Simulation summary

Ta₂MoAlN₂ (P4/nmm) by DFT (r2SCAN) → a-axis lattice constant 3.069 angstrom, c 15.52 angstrom
SrBiVO₅ (P1̄), chlorine on the oxygen site (Cl_O) (site 3 of 5), 1 out of 20 by hybrid DFT (HSE06) → a-axis lattice constant 6.153 angstrom, b lattice parameter 7.029 angstrom, c 7.243 angstrom, mean dopant-site bond length (CN = 2) 2.723 angstrom, relative change in volume per atom 5.961 %